Relaxed structures from a DFT study of Pd on Ta's site at the 1/2⟨111⟩ 71° mixed dislocation in Ta (Im-3m)

They can include metastable forms and reference structures, such as a clean host or a free molecule. Learned potentials proposed many of the starting structures, and made any amorphous part.

The defect in the dipole's cell (PdTa413), relaxed in PBEsol with the first 225 atoms held:
414
Lattice="30.8487 0 -0.4737 1.2608 27.9065 0.4453 0 0 8.5265" pbc="T T T"
Ta 18.21 3.347 -0.18
Ta 26.488 3.178 -0.105
Ta 22.396 5.496 -0.124
Ta 30.56 5.538 -0.113
Ta 26.447 7.771 -0.126
Ta 18.468 7.927 -0.065
Ta 14.782 10.532 0.032
Ta 14.874 15.332 0.028
Ta 7.152 10.682 0.148
Ta 10.999 13.112 0.087
Ta 3.541 8.005 0.234
Ta 10.897 8.396 0.165
Ta 4.018 3.467 0.433
Ta 8.194 5.916 0.442
Ta 8.321 1.388 0.553
Ta 16.731 1.161 0.71
Ta 12.544 3.618 0.685
Ta 20.988 3.244 0.791
Ta 25.112 5.465 0.83
Ta 16.938 5.655 0.817
Ta 29.119 7.811 0.797
Ta 29.246 3.231 0.864
Ta 21.11 7.844 0.857
Ta 17.312 10.373 0.935
Ta 13.34 8.198 1.018
Ta 13.573 13.009 0.996
Ta 13.613 17.757 0.997
Ta 9.647 20.142 1.04
Ta 13.698 22.417 1.038
Ta 9.606 24.735 1.019
Ta 5.402 26.893 0.951
Ta 6.077 8.172 1.098
Ta 9.707 10.812 1.052
Ta 9.69 15.467 1.05
Ta 13.751 26.983 1.077
Ta 2.459 5.63 1.303
Ta 2.677 1.157 1.415
Ta 6.875 3.611 1.431
Ta 11.108 1.388 1.567
Ta 19.551 1.027 1.691
Ta 15.388 3.482 1.689
Ta 11.217 5.923 1.664
Ta 23.741 3.183 1.763
Ta 27.831 5.48 1.782
Ta 19.676 5.563 1.765
Ta 23.771 7.785 1.788
Ta 19.88 10.25 1.843
Ta 15.867 8.04 1.885
Ta 8.526 8.387 1.937
Ta 16.119 12.861 1.906
Ta 16.213 17.662 1.913
Ta 8.203 26.988 1.936
Ta 12.26 10.707 1.957
Ta 8.401 13.1 2.016
Ta 12.291 15.434 1.957
Ta 8.356 17.796 2.011
Ta 12.322 20.127 1.968
Ta 16.417 22.349 1.992
Ta 8.263 22.433 1.974
Ta 12.353 24.729 1.994
Ta 4.626 10.489 2.079
Ta 16.543 26.885 2.065
Ta 0.925 7.888 2.187
Ta 1.184 3.33 2.306
Ta 5.258 5.752 2.266
Ta 5.515 1.293 2.397
Ta 9.711 3.66 2.478
Ta 13.907 1.295 2.568
Ta 26.488 3.178 2.737
Ta 18.21 3.347 2.662
Ta 22.396 5.496 2.718
Ta 30.56 5.538 2.73
Ta 14.147 5.773 2.69
Ta 26.447 7.771 2.716
Ta 18.468 7.927 2.778
Ta 14.782 10.532 2.874
Ta 10.998 13.112 2.929
Ta 14.874 15.332 2.871
Ta 10.988 17.809 2.925
Ta 14.983 20.069 2.899
Ta 10.982 22.448 2.926
Ta 6.848 24.683 2.892
Ta 10.978 27.022 2.926
Ta 10.897 8.396 3.007
Ta 7.152 10.682 2.99
Ta 15.106 24.668 2.965
Ta 3.541 8.005 3.076
Ta 4.018 3.467 3.275
Ta 8.194 5.916 3.284
Ta 8.321 1.388 3.396
Ta 12.544 3.618 3.527
Ta 16.731 1.161 3.552
Ta 20.988 3.244 3.633
Ta 29.119 7.81 3.639
Ta 29.246 3.231 3.706
Ta 25.112 5.465 3.672
Ta 16.938 5.655 3.659
Ta 21.11 7.844 3.699
Ta 17.312 10.373 3.777
Ta 13.573 13.009 3.838
Ta 13.613 17.757 3.839
Ta 5.402 26.893 3.793
Ta 6.078 8.172 3.94
Ta 13.341 8.199 3.86
Ta 9.707 10.812 3.894
Ta 9.69 15.466 3.893
Ta 9.647 20.142 3.882
Ta 13.698 22.417 3.88
Ta 9.606 24.735 3.861
Ta 13.751 26.983 3.919
Ta 2.459 5.63 4.145
Ta 2.677 1.157 4.257
Ta 6.875 3.611 4.273
Ta 11.108 1.388 4.409
Ta 19.551 1.027 4.533
Ta 15.388 3.482 4.531
Ta 11.216 5.923 4.506
Ta 23.74 3.183 4.605
Ta 27.831 5.48 4.624
Ta 19.676 5.563 4.607
Ta 23.771 7.785 4.63
Ta 15.867 8.04 4.727
Ta 19.88 10.25 4.685
Ta 16.119 12.861 4.748
Ta 8.527 8.387 4.779
Ta 12.26 10.707 4.799
Ta 12.291 15.434 4.799
Ta 16.213 17.662 4.755
Ta 12.322 20.127 4.81
Ta 16.417 22.349 4.834
Ta 8.263 22.433 4.816
Ta 12.353 24.729 4.836
Ta 8.203 26.988 4.778
Ta 4.626 10.489 4.921
Ta 8.401 13.1 4.858
Ta 8.356 17.796 4.853
Ta 16.543 26.885 4.907
Ta 0.925 7.888 5.029
Ta 1.184 3.33 5.148
Ta 5.258 5.752 5.108
Ta 5.515 1.293 5.239
Ta 9.711 3.66 5.32
Ta 13.907 1.295 5.41
Ta 18.21 3.347 5.504
Ta 14.147 5.773 5.532
Ta 26.488 3.178 5.58
Ta 22.396 5.496 5.561
Ta 30.56 5.538 5.572
Ta 26.447 7.771 5.558
Ta 18.468 7.927 5.62
Ta 14.782 10.532 5.716
Ta 14.874 15.332 5.713
Ta 14.984 20.069 5.741
Ta 6.848 24.683 5.734
Ta 10.897 8.396 5.849
Ta 7.152 10.682 5.833
Ta 10.999 13.113 5.771
Ta 10.988 17.809 5.767
Ta 10.982 22.448 5.768
Ta 15.106 24.668 5.807
Ta 10.978 27.022 5.768
Ta 3.541 8.005 5.918
Ta 4.018 3.467 6.117
Ta 8.194 5.916 6.127
Ta 8.321 1.388 6.238
Ta 16.731 1.161 6.394
Ta 12.544 3.618 6.369
Ta 20.988 3.244 6.476
Ta 29.246 3.231 6.548
Ta 25.112 5.465 6.514
Ta 16.938 5.655 6.501
Ta 21.11 7.843 6.541
Ta 29.119 7.811 6.482
Ta 17.312 10.373 6.619
Ta 5.402 26.893 6.635
Ta 13.341 8.198 6.702
Ta 9.707 10.812 6.736
Ta 13.573 13.009 6.68
Ta 9.69 15.467 6.735
Ta 13.613 17.757 6.681
Ta 9.647 20.142 6.724
Ta 13.698 22.417 6.722
Ta 9.606 24.735 6.703
Ta 6.077 8.172 6.782
Ta 13.751 26.983 6.761
Ta 2.459 5.63 6.987
Ta 2.677 1.157 7.099
Ta 6.875 3.611 7.115
Ta 11.108 1.388 7.251
Ta 11.217 5.923 7.347
Ta 19.551 1.027 7.376
Ta 23.741 3.183 7.447
Ta 15.388 3.482 7.373
Ta 19.676 5.563 7.45
Ta 27.831 5.48 7.467
Ta 23.771 7.785 7.473
Ta 19.88 10.25 7.527
Ta 15.867 8.04 7.57
Ta 8.527 8.387 7.621
Ta 12.26 10.707 7.641
Ta 16.119 12.861 7.591
Ta 12.291 15.434 7.642
Ta 16.213 17.662 7.598
Ta 8.203 26.988 7.62
Ta 8.401 13.1 7.7
Ta 8.356 17.796 7.695
Ta 12.322 20.127 7.653
Ta 16.417 22.349 7.676
Ta 8.263 22.433 7.659
Ta 12.353 24.729 7.678
Ta 16.543 26.885 7.75
Ta 4.626 10.49 7.763
Ta 0.925 7.888 7.871
Ta 1.184 3.33 7.99
Ta 5.258 5.752 7.95
Ta 5.515 1.293 8.081
Ta 9.712 3.66 8.162
Ta 13.907 1.295 8.252
Ta 14.147 5.772 8.374
Ta 10.988 17.809 8.61
Ta 14.983 20.069 8.584
Ta 10.982 22.448 8.611
Ta 6.848 24.683 8.577
Ta 15.106 24.668 8.65
Ta 10.978 27.022 8.611
Ta 22.347 0.926 -0.165
Ta 30.351 10.196 -0.191
Ta 30.261 14.944 -0.203
Ta 22.48 10.158 -0.083
Ta 26.401 12.45 -0.134
Ta 22.522 14.917 -0.08
Ta 30.687 1.016 -0.038
Ta 18.662 12.716 -0.026
Ta 7.093 15.406 0.148
Ta 19.146 22.257 0.099
Ta 3.279 12.802 0.207
Ta 23.536 24.295 0.224
Ta 19.359 26.753 0.203
Ta 27.864 21.956 0.444
Ta 27.772 26.509 0.356
Ta 25.237 19.536 0.737
Ta 25.117 0.884 0.826
Ta 25.102 10.105 0.832
Ta 29 12.505 0.768
Ta 25.086 14.8 0.83
Ta 28.957 17.204 0.779
Ta 21.218 12.586 0.886
Ta 17.436 15.2 0.941
Ta 21.327 17.395 0.885
Ta 17.626 19.983 0.982
Ta 5.535 22.377 1.028
Ta 1.215 24.435 0.952
Ta 5.829 12.969 1.112
Ta 5.74 17.72 1.106
Ta 21.923 22.143 1.062
Ta 17.877 24.568 1.092
Ta 2.086 10.32 1.183
Ta 1.963 15.118 1.178
Ta 1.715 19.913 1.154
Ta 22.187 26.62 1.186
Ta 26.388 24.223 1.265
Ta 30.568 26.608 1.36
Ta 30.829 22.145 1.491
Ta 27.733 10.118 1.745
Ta 27.681 14.815 1.738
Ta 31.469 17.434 1.669
Ta 27.89 0.921 1.818
Ta 23.8 12.487 1.801
Ta 23.848 17.229 1.802
Ta 27.588 19.495 1.791
Ta 19.98 15.058 1.851
Ta 20.234 19.873 1.878
Ta 4.057 24.584 1.925
Ta 4.321 20.026 2.046
Ta 0.728 12.635 2.146
Ta 4.514 15.278 2.082
Ta 24.845 21.981 2.068
Ta 20.695 24.435 2.064
Ta 24.991 26.516 2.182
Ta 29.212 24.285 2.319
Ta 30.271 14.935 2.647
Ta 22.346 0.928 2.677
Ta 30.351 10.193 2.651
Ta 26.4 12.45 2.706
Ta 26.395 17.117 2.707
Ta 30.006 19.732 2.66
Ta 30.688 1.019 2.806
Ta 22.48 10.158 2.759
Ta 18.661 12.715 2.816
Ta 22.523 14.919 2.763
Ta 18.784 17.541 2.823
Ta 22.762 19.728 2.75
Ta 2.56 26.754 2.814
Ta 2.788 22.285 2.93
Ta 19.147 22.256 2.939
Ta 3.282 12.799 3.049
Ta 7.092 15.406 2.99
Ta 6.975 20.104 2.96
Ta 19.361 26.752 3.046
Ta 3.163 17.594 3.05
Ta 23.545 24.291 3.065
Ta 27.773 26.516 3.198
Ta 27.878 21.975 3.298
Ta 28.999 12.505 3.611
Ta 28.944 17.218 3.605
Ta 25.223 19.536 3.598
Ta 25.117 0.886 3.669
Ta 25.104 10.105 3.675
Ta 21.218 12.586 3.729
Ta 25.092 14.807 3.667
Ta 21.321 17.39 3.728
Ta 17.436 15.2 3.782
Ta 17.63 19.983 3.824
Ta 1.216 24.437 3.793
Ta 5.743 17.72 3.95
Ta 21.925 22.149 3.901
Ta 5.535 22.378 3.871
Ta 17.878 24.567 3.934
Ta 2.086 10.318 4.025
Ta 5.829 12.969 3.954
Ta 1.966 15.119 4.02
Ta 1.714 19.909 3.996
Ta 22.191 26.616 4.027
Ta 26.382 24.236 4.106
Ta 30.572 26.609 4.203
Ta 30.823 22.145 4.335
Ta 31.466 17.426 4.519
Ta 27.735 10.119 4.588
Ta 23.8 12.487 4.642
Ta 27.697 14.815 4.585
Ta 23.843 17.235 4.647
Ta 27.891 0.92 4.662
Ta 19.981 15.059 4.693
Ta 27.593 19.487 4.651
Ta 20.24 19.875 4.727
Ta 4.055 24.584 4.767
Ta 4.515 15.277 4.925
Ta 4.317 20.027 4.888
Ta 24.837 21.991 4.92
Ta 20.692 24.439 4.906
Ta 0.73 12.637 4.987
Ta 24.992 26.518 5.024
Ta 29.2 24.279 5.159
Ta 22.346 0.929 5.52
Ta 30.352 10.194 5.493
Ta 26.399 12.451 5.549
Ta 30.269 14.934 5.483
Ta 30.023 19.74 5.527
Ta 30.688 1.017 5.647
Ta 22.481 10.16 5.601
Ta 22.526 14.921 5.605
Ta 26.37 17.101 5.551
Ta 22.784 19.735 5.599
Ta 18.662 12.716 5.658
Ta 18.788 17.542 5.666
Ta 2.561 26.755 5.657
Ta 7.092 15.407 5.832
Ta 6.973 20.103 5.802
Ta 2.786 22.284 5.769
Ta 19.148 22.256 5.782
Ta 3.281 12.799 5.893
Ta 3.156 17.597 5.891
Ta 23.539 24.299 5.905
Ta 19.358 26.755 5.887
Ta 27.771 26.514 6.043
Ta 27.895 21.95 6.16
Ta 28.939 17.214 6.441
Ta 25.117 0.885 6.511
Ta 25.105 10.107 6.517
Ta 28.999 12.506 6.452
Ta 25.095 14.813 6.52
Ta 25.266 19.568 6.466
Ta 21.22 12.589 6.57
Ta 17.435 15.2 6.625
Ta 21.325 17.397 6.57
Ta 1.215 24.437 6.634
Ta 17.624 19.982 6.665
Ta 21.915 22.149 6.741
Ta 5.535 22.377 6.712
Ta 5.829 12.97 6.796
Ta 5.739 17.72 6.791
Ta 1.701 19.908 6.845
Ta 17.878 24.568 6.777
Ta 2.086 10.317 6.867
Ta 1.967 15.115 6.863
Ta 26.385 24.219 6.943
Ta 22.186 26.621 6.869
Ta 30.566 26.604 7.045
Ta 30.821 22.143 7.178
Ta 27.734 10.119 7.429
Ta 27.686 14.812 7.426
Ta 31.454 17.434 7.361
Ta 27.89 0.918 7.503
Ta 23.8 12.488 7.483
Ta 19.981 15.059 7.534
Ta 23.861 17.245 7.488
Pd 27.625 19.38 7.468
Ta 20.231 19.877 7.564
Ta 4.055 24.583 7.609
Ta 4.325 20.029 7.729
Ta 20.691 24.438 7.748
Ta 0.728 12.638 7.832
Ta 4.514 15.279 7.767
Ta 24.782 22.022 7.755
Ta 24.993 26.515 7.865
Ta 29.191 24.264 8.003
Ta 30.021 19.734 8.347
Ta 26.396 17.1 8.402
Ta 22.783 19.732 8.433
Ta 18.788 17.542 8.508
Ta 2.56 26.752 8.499
Ta 6.977 20.103 8.645
Ta 2.795 22.288 8.614
Ta 3.162 17.598 8.733

The defect in the dipole's cell (PdTa413), relaxed in PBEsol with the first 225 atoms held:
414
Lattice="30.8487 0 -0.4737 1.2608 27.9065 0.4453 0 0 8.5265" pbc="T T T"
Ta 30.353 10.195 -0.191
Ta 22.396 5.496 -0.124
Ta 30.56 5.538 -0.113
Ta 26.447 7.771 -0.126
Ta 18.468 7.927 -0.065
Ta 22.48 10.155 -0.084
Ta 14.782 10.532 0.032
Ta 14.874 15.332 0.028
Ta 7.152 10.682 0.148
Ta 10.999 13.112 0.087
Ta 7.092 15.407 0.147
Ta 3.541 8.005 0.234
Ta 10.897 8.396 0.165
Ta 3.28 12.8 0.208
Ta 4.018 3.467 0.433
Ta 8.194 5.916 0.442
Ta 8.321 1.388 0.553
Ta 12.544 3.618 0.685
Ta 25.112 5.465 0.83
Ta 16.938 5.655 0.817
Ta 29.119 7.811 0.797
Ta 25.105 10.104 0.831
Ta 21.11 7.844 0.857
Ta 17.312 10.373 0.935
Ta 13.34 8.198 1.018
Ta 13.573 13.009 0.996
Ta 13.613 17.757 0.997
Ta 9.647 20.142 1.04
Ta 5.534 22.376 1.026
Ta 9.606 24.735 1.019
Ta 5.402 26.893 0.951
Ta 6.077 8.172 1.098
Ta 9.707 10.812 1.052
Ta 5.829 12.969 1.112
Ta 9.69 15.467 1.05
Ta 5.74 17.719 1.105
Ta 13.751 26.983 1.077
Ta 2.086 10.318 1.183
Ta 2.459 5.63 1.303
Ta 2.677 1.157 1.415
Ta 6.875 3.611 1.431
Ta 11.108 1.388 1.567
Ta 15.388 3.482 1.689
Ta 11.217 5.923 1.664
Ta 27.736 10.117 1.745
Ta 27.831 5.48 1.782
Ta 19.676 5.563 1.765
Ta 23.771 7.785 1.788
Ta 19.88 10.25 1.843
Ta 15.867 8.04 1.885
Ta 8.526 8.387 1.937
Ta 16.119 12.861 1.906
Ta 8.203 26.988 1.936
Ta 12.26 10.707 1.957
Ta 8.401 13.1 2.016
Ta 12.291 15.434 1.957
Ta 8.356 17.796 2.011
Ta 12.322 20.127 1.968
Ta 8.263 22.433 1.974
Ta 12.353 24.729 1.994
Ta 4.626 10.489 2.079
Ta 0.728 12.636 2.148
Ta 4.515 15.278 2.082
Ta 0.925 7.888 2.187
Ta 1.184 3.33 2.306
Ta 5.258 5.752 2.266
Ta 5.515 1.293 2.397
Ta 9.711 3.66 2.478
Ta 13.907 1.295 2.568
Ta 22.396 5.496 2.718
Ta 30.56 5.538 2.73
Ta 14.147 5.773 2.69
Ta 26.447 7.771 2.716
Ta 30.353 10.195 2.651
Ta 18.468 7.927 2.778
Ta 22.48 10.155 2.758
Ta 14.782 10.532 2.874
Ta 10.998 13.112 2.929
Ta 14.874 15.332 2.871
Ta 10.988 17.809 2.925
Ta 10.982 22.448 2.926
Ta 6.848 24.683 2.892
Ta 10.978 27.022 2.926
Ta 10.897 8.396 3.007
Ta 7.152 10.682 2.99
Ta 7.092 15.407 2.989
Ta 6.974 20.103 2.959
Ta 3.541 8.005 3.076
Ta 3.28 12.8 3.051
Ta 4.018 3.467 3.275
Ta 8.194 5.916 3.284
Ta 8.321 1.388 3.396
Ta 12.544 3.618 3.527
Ta 29.119 7.81 3.639
Ta 25.112 5.465 3.672
Ta 16.938 5.655 3.659
Ta 21.11 7.844 3.699
Ta 25.105 10.104 3.673
Ta 17.312 10.373 3.777
Ta 13.573 13.009 3.838
Ta 13.613 17.757 3.839
Ta 5.402 26.893 3.793
Ta 6.078 8.172 3.94
Ta 13.341 8.199 3.86
Ta 9.707 10.812 3.894
Ta 9.69 15.466 3.893
Ta 5.74 17.719 3.947
Ta 9.647 20.142 3.882
Ta 5.534 22.376 3.869
Ta 9.606 24.735 3.861
Ta 13.751 26.983 3.919
Ta 2.086 10.318 4.026
Ta 5.829 12.969 3.954
Ta 2.459 5.63 4.145
Ta 2.677 1.157 4.257
Ta 6.875 3.611 4.273
Ta 11.108 1.388 4.409
Ta 15.388 3.482 4.531
Ta 11.216 5.923 4.506
Ta 27.831 5.48 4.624
Ta 19.676 5.563 4.607
Ta 23.771 7.785 4.63
Ta 27.736 10.117 4.587
Ta 15.867 8.04 4.727
Ta 19.88 10.25 4.685
Ta 16.119 12.861 4.748
Ta 8.527 8.387 4.779
Ta 12.26 10.707 4.799
Ta 12.291 15.434 4.799
Ta 12.322 20.127 4.81
Ta 8.263 22.433 4.816
Ta 12.353 24.729 4.836
Ta 8.203 26.988 4.778
Ta 4.626 10.489 4.921
Ta 8.401 13.1 4.858
Ta 4.515 15.278 4.924
Ta 8.356 17.796 4.853
Ta 0.925 7.888 5.029
Ta 0.728 12.636 4.99
Ta 1.184 3.33 5.148
Ta 5.258 5.752 5.108
Ta 5.515 1.293 5.239
Ta 9.711 3.66 5.32
Ta 13.907 1.295 5.41
Ta 14.147 5.773 5.532
Ta 30.353 10.195 5.493
Ta 22.396 5.496 5.561
Ta 30.56 5.538 5.572
Ta 26.447 7.771 5.558
Ta 18.468 7.927 5.62
Ta 22.48 10.155 5.601
Ta 14.782 10.532 5.716
Ta 14.874 15.332 5.713
Ta 6.848 24.683 5.734
Ta 10.897 8.396 5.849
Ta 7.152 10.682 5.833
Ta 10.999 13.113 5.771
Ta 7.092 15.407 5.831
Ta 10.988 17.809 5.767
Ta 6.974 20.103 5.801
Ta 10.982 22.448 5.768
Ta 10.978 27.022 5.768
Ta 3.541 8.005 5.918
Ta 3.28 12.8 5.893
Ta 4.018 3.467 6.117
Ta 8.194 5.916 6.127
Ta 8.321 1.388 6.238
Ta 12.544 3.618 6.369
Ta 25.112 5.465 6.514
Ta 16.938 5.655 6.501
Ta 21.11 7.843 6.541
Ta 29.119 7.811 6.482
Ta 25.105 10.104 6.515
Ta 17.312 10.373 6.619
Ta 5.402 26.893 6.635
Ta 13.341 8.198 6.702
Ta 9.707 10.812 6.736
Ta 13.573 13.009 6.68
Ta 9.69 15.467 6.735
Ta 13.613 17.757 6.681
Ta 9.647 20.142 6.724
Ta 5.534 22.376 6.711
Ta 9.606 24.735 6.703
Ta 6.077 8.172 6.782
Ta 5.829 12.969 6.796
Ta 5.74 17.719 6.789
Ta 13.751 26.983 6.761
Ta 2.086 10.318 6.868
Ta 2.459 5.63 6.987
Ta 2.677 1.157 7.099
Ta 6.875 3.611 7.115
Ta 11.108 1.388 7.251
Ta 11.217 5.923 7.347
Ta 15.388 3.482 7.373
Ta 19.676 5.563 7.45
Ta 27.736 10.117 7.43
Ta 27.831 5.48 7.467
Ta 23.771 7.785 7.473
Ta 19.88 10.25 7.527
Ta 15.867 8.04 7.57
Ta 8.527 8.387 7.621
Ta 12.26 10.707 7.641
Ta 16.119 12.861 7.591
Ta 12.291 15.434 7.642
Ta 8.203 26.988 7.62
Ta 8.401 13.1 7.7
Ta 8.356 17.796 7.695
Ta 12.322 20.127 7.653
Ta 8.263 22.433 7.659
Ta 12.353 24.729 7.678
Ta 4.626 10.49 7.763
Ta 0.728 12.636 7.832
Ta 4.515 15.278 7.767
Ta 0.925 7.888 7.871
Ta 1.184 3.33 7.99
Ta 5.258 5.752 7.95
Ta 5.515 1.293 8.081
Ta 9.712 3.66 8.162
Ta 13.907 1.295 8.252
Ta 14.147 5.772 8.374
Ta 10.988 17.809 8.61
Ta 6.974 20.103 8.643
Ta 10.982 22.448 8.611
Ta 6.848 24.683 8.577
Ta 10.978 27.022 8.611
Ta 22.342 0.931 -0.16
Ta 18.209 3.347 -0.178
Ta 30.258 14.944 -0.197
Ta 26.487 3.175 -0.105
Ta 26.401 12.454 -0.136
Ta 22.525 14.91 -0.088
Ta 30.69 1.019 -0.036
Ta 18.661 12.71 -0.027
Ta 19.165 22.251 0.096
Ta 19.365 26.746 0.203
Ta 23.538 24.313 0.251
Ta 27.767 26.511 0.357
Ta 27.932 21.992 0.48
Ta 16.731 1.16 0.711
Ta 25.114 0.886 0.832
Ta 20.987 3.245 0.792
Ta 28.998 12.508 0.769
Ta 25.095 14.817 0.829
Ta 28.936 17.23 0.765
Ta 25.184 19.585 0.772
Ta 29.244 3.228 0.864
Ta 21.221 12.581 0.885
Ta 17.433 15.197 0.938
Ta 21.307 17.373 0.879
Ta 17.627 19.985 0.974
Ta 13.699 22.417 1.038
Ta 1.228 24.446 0.957
Ta 1.699 19.906 1.148
Ta 21.948 22.136 1.084
Ta 17.892 24.56 1.095
Ta 1.962 15.114 1.179
Ta 22.184 26.617 1.194
Ta 26.403 24.264 1.298
Ta 30.576 26.617 1.362
Ta 30.841 22.157 1.493
Ta 19.554 1.027 1.695
Ta 27.687 14.82 1.744
Ta 31.464 17.424 1.678
Ta 27.891 0.924 1.823
Ta 23.741 3.182 1.765
Ta 23.804 12.484 1.797
Ta 19.978 15.049 1.848
Ta 23.839 17.23 1.784
Ta 27.552 19.523 1.812
Ta 16.214 17.661 1.911
Ta 20.233 19.871 1.863
Ta 4.061 24.583 1.925
Ta 4.317 20.024 2.043
Ta 16.42 22.349 1.991
Ta 20.71 24.433 2.069
Ta 16.545 26.882 2.066
Ta 24.897 22.043 2.16
Ta 24.984 26.519 2.19
Ta 29.216 24.295 2.329
Ta 30.259 14.944 2.645
Ta 22.347 0.93 2.683
Ta 26.489 3.179 2.738
Ta 18.209 3.347 2.663
Ta 26.402 12.452 2.707
Ta 26.384 17.121 2.718
Ta 22.769 19.716 2.71
Ta 30.007 19.741 2.658
Ta 30.692 1.02 2.807
Ta 18.661 12.713 2.814
Ta 22.526 14.906 2.752
Ta 18.78 17.536 2.813
Ta 2.566 26.755 2.816
Ta 14.984 20.069 2.898
Ta 2.785 22.282 2.927
Ta 19.163 22.253 2.945
Ta 3.156 17.594 3.046
Ta 15.108 24.667 2.966
Ta 19.359 26.751 3.046
Ta 23.544 24.293 3.083
Ta 27.781 26.532 3.21
Ta 27.855 21.992 3.314
Ta 16.73 1.161 3.553
Ta 20.988 3.244 3.636
Ta 28.998 12.508 3.611
Ta 28.936 17.229 3.611
Ta 25.199 19.566 3.621
Ta 25.115 0.888 3.675
Ta 29.246 3.229 3.708
Ta 21.222 12.577 3.726
Ta 25.097 14.814 3.673
Ta 21.314 17.372 3.717
Ta 17.432 15.197 3.78
Ta 17.626 19.982 3.815
Ta 1.225 24.442 3.796
Ta 21.968 22.123 3.916
Ta 13.699 22.417 3.88
Ta 17.894 24.559 3.94
Ta 1.961 15.115 4.022
Ta 1.698 19.908 3.992
Ta 22.18 26.626 4.032
Ta 26.376 24.238 4.131
Ta 30.577 26.616 4.206
Ta 30.829 22.159 4.328
Ta 19.551 1.025 4.536
Ta 31.462 17.426 4.52
Ta 23.741 3.181 4.607
Ta 23.804 12.484 4.64
Ta 27.686 14.822 4.588
Ta 23.841 17.206 4.627
Ta 27.887 0.922 4.662
Ta 19.976 15.043 4.687
Ta 27.558 19.523 4.677
Ta 20.217 19.866 4.704
Ta 16.213 17.661 4.754
Ta 16.421 22.348 4.832
Ta 4.061 24.583 4.767
Ta 4.318 20.025 4.884
Ta 20.713 24.418 4.916
Ta 16.546 26.882 4.909
Ta 24.826 22.041 4.958
Ta 24.993 26.512 5.044
Ta 29.211 24.299 5.176
Ta 22.347 0.923 5.525
Ta 18.211 3.345 5.506
Ta 26.402 12.452 5.55
Ta 30.259 14.943 5.487
Ta 22.728 19.652 5.541
Ta 30.01 19.746 5.503
Ta 30.69 1.02 5.648
Ta 26.488 3.178 5.581
Ta 22.523 14.905 5.597
Ta 26.372 17.138 5.564
Ta 18.662 12.712 5.657
Ta 18.778 17.532 5.655
Ta 14.983 20.068 5.74
Ta 2.566 26.755 5.659
Ta 19.162 22.249 5.783
Ta 2.785 22.282 5.769
Ta 15.108 24.666 5.808
Ta 3.155 17.595 5.887
Ta 23.535 24.32 5.919
Ta 19.366 26.745 5.89
Ta 27.773 26.523 6.048
Ta 27.934 21.991 6.157
Ta 16.732 1.158 6.396
Ta 28.934 17.229 6.449
Ta 25.117 0.89 6.517
Ta 20.99 3.241 6.478
Ta 29.246 3.231 6.549
Ta 28.998 12.508 6.453
Ta 25.094 14.815 6.515
Ta 25.153 19.626 6.483
Ta 21.222 12.579 6.568
Ta 17.432 15.197 6.622
Ta 21.306 17.36 6.571
Ta 1.225 24.442 6.64
Ta 17.623 19.982 6.658
Ta 21.984 22.106 6.745
Ta 13.699 22.416 6.722
Ta 1.704 19.906 6.836
Ta 17.892 24.559 6.779
Ta 1.961 15.115 6.864
Ta 22.188 26.604 6.885
Ta 26.372 24.23 6.967
Ta 30.578 26.616 7.047
Ta 30.834 22.157 7.177
Ta 19.551 1.025 7.377
Ta 23.741 3.179 7.449
Ta 27.684 14.824 7.428
Ta 31.463 17.427 7.363
Ta 27.889 0.919 7.507
Ta 23.804 12.483 7.483
Ta 19.975 15.044 7.531
Ta 23.837 17.232 7.473
Ta 27.557 19.503 7.492
Ta 20.221 19.866 7.546
Ta 16.212 17.661 7.595
Ta 4.059 24.583 7.609
Ta 4.318 20.025 7.727
Ta 16.422 22.348 7.677
Ta 16.545 26.882 7.75
Ta 20.721 24.41 7.755
Pd 24.9 22.101 7.859
Ta 24.986 26.5 7.88
Ta 29.212 24.292 8.013
Ta 30 19.747 8.345
Ta 26.375 17.135 8.402
Ta 22.733 19.7 8.399
Ta 18.777 17.536 8.498
Ta 2.568 26.757 8.501
Ta 14.985 20.069 8.583
Ta 2.786 22.282 8.61
Ta 3.156 17.594 8.73
Ta 15.11 24.667 8.65
